Computed values

1. amorphous phase of InGaZnO4 (270 K/ps quench), Ga atom (neighbours O at 1.82, 1.83, 1.87 and 1.89 Å; nearest metal In at 3.01 Å; 2.6 Å from the defect) at interstitial H (charge +1; as a hydroxyl; nearest metals Zn at 2.4 Å, Zn at 2.5 Å, Zn at 2.6 Å, Ga at 2.6 Å and In at 2.6 Å): LAK ΔSCF on r²SCAN geometries (remark: not checked against measurements; a learned potential made the glass; without the cell's charged background, about 0.2 eV higher per unit of positive charge) Ga 2p core-level binding energy shift relative to the Ga average in the defect-free film -0.08 eV